[LDA] Sr2MnCoO6 (strontium manganese cobalt oxide) [P4/mmm], ε_biax = -2.4% in the (100) plane: N(E) within ~0.2 eV of EF = 0.681 states/eV per atom, spin polarisation of the electronic states near the Fermi level = 10.56 %, largest on-site spin moment = 2.101 Bohr magnetons, ΔE vs. the undeformed cell = 12.66 meV atom⁻¹, avg. in-plane stress (+ = tension) = -7.991 GPa
[PBE] BaY2Zr [P-6m2]: N(E) within ~0.2 eV of EF = 1.334 states/eV per atom
[WC] Mo2ReS5Se, nanosheet, uniaxially strained by +1% along a shortest lattice vector: N(E) within ~0.2 eV of EF = 0.455 states/eV per atom
[rev-vdW-DF2] YNbSe2Te2 [P-6m2], in the InNbSe2Te2 lattice: N(E) within ~0.2 eV of EF = 1.185 states/eV per atom
[PBE] B1 scandium monosulfide: N(E) within ~0.2 eV of EF = 0.543 states/eV per atom, average vF = 7.135 10⁵ m/s, polarization-averaged intraband plasma energy = 6.501 eV, orientationally averaged ρλ figure of merit = 8.771 10⁻¹⁶ Ω m²
[MS2] gallium(III) arsenide [Fm-3m], in the InAs lattice: N(E) within ~0.2 eV of EF = 0.667 states/eV per atom, average vF = 8.677 10⁵ m/s
[PBE] SnCuO2, sheet, +4.5% uniaxial strain in its plane, at right angles to a shortest lattice vector, other dimensions held (remark: doubtful): N(E) within ~0.2 eV of EF = 0.419 states/eV per atom
[r²SCAN+rVV10] WSiC2 [P63mc]: N(E) within ~0.2 eV of EF = 0.432 states/eV per atom
[PBEsol] intermetallic ScNb3 [P2/m], -3% uniaxial deformation along [100]: N(E) within ~0.2 eV of EF = 1.283 states/eV per atom, uniaxial stress (tension positive) = -2.448 GPa
[PBEsol] GeSi2C2Sn [Cm], +1.5% biaxial strain in the (100) plane: N(E) within ~0.2 eV of EF = 0.111 states/eV per atom, ΔE vs. the undeformed cell = 5.682 meV atom⁻¹, avg. in-plane stress (+ = tension) = 3.992 GPa
[LAK] ordered Hf0.5Zr0.5N [P-6m2], in the HfTiN2 lattice: N(E) within ~0.2 eV of EF = 0.222 states/eV per atom, average vF = 6.901 10⁵ m/s
[PBEsol] Pt3CoSi4 (platinum cobalt silicide) [Pm]: N(E) within ~0.2 eV of EF = 0.263 states/eV per atom
[optB88-vdW] PtSiCSn [P3m1]: N(E) within ~0.2 eV of EF = 0.334 states/eV per atom
[r2SCAN] zirconium mononitride [P63/mmc], ε_biax = -4.5% in the (0001) plane: N(E) within ~0.2 eV of EF = 0.299 states/eV per atom
[PBE+D3(BJ)] TiSSe [P3m1]: N(E) within ~0.2 eV of EF = 0.251 states/eV per atom, average vF = 3.682 10⁵ m/s, arithmetic mean of the Voigt and Reuss shear moduli = 31.01 GPa, Young's modulus (Voigt–Reuss–Hill average) = 74.76 GPa, C11 = 125.4 GPa, C12 = 26.09 GPa
[PBEsol] MgCuPBr [Pmm2]: N(E) within ~0.2 eV of EF = 0.283 states/eV per atom, average vF = 4.267 10⁵ m/s
[PBE] In3GaSb3As [Amm2] (remark: doubtful): N(E) within ~0.2 eV of EF = 0.090 states/eV per atom
[PBEsol] L12 MnPt3 [Pm-3m]: N(E) within ~0.2 eV of EF = 0.804 states/eV per atom, average vF = 4.111 10⁵ m/s, spin polarisation of the electronic states near the Fermi level = 28.92 %, largest on-site spin moment = 3.706 Bohr magnetons [experimental value: ordered moment = 3.64 μB (Cu3Au type, for Mn, ordered state)]
[PBE] Hf5Al2C3 (hafnium aluminum carbide) [R-3m]: N(E) within ~0.2 eV of EF = 0.243 states/eV per atom
[PBEsol] chromium monosilicide [P213], ε_biax = +1% in the (001) plane: N(E) within ~0.2 eV of EF = 1.077 states/eV per atom, ΔE vs. the undeformed cell = 3.135 meV atom⁻¹, avg. in-plane stress (+ = tension) = 4.410 GPa
[PBEsol] HfNbN2 (hafnium niobium nitride) [C2/m]: N(E) within ~0.2 eV of EF = 0.343 states/eV per atom
[r2SCAN] GdYBi2 [R-3m], on the lattice of GdYSb2 (remark: doubtful): N(E) within ~0.2 eV of EF = 0.120 states/eV per atom, spin polarisation of the electronic states near the Fermi level = 14.68 %
[PBEsol] CuIn2Te4 [I-4], -1% biaxial strain in the (100) plane: N(E) within ~0.2 eV of EF = 0.509 states/eV per atom, ΔE vs. the undeformed cell = 0.859 meV atom⁻¹, avg. in-plane stress (+ = tension) = -0.367 GPa
[PBE] intermetallic BeAu2 [I4/mmm]: N(E) within ~0.2 eV of EF = 0.245 states/eV per atom, average vF = 11.08 10⁵ m/s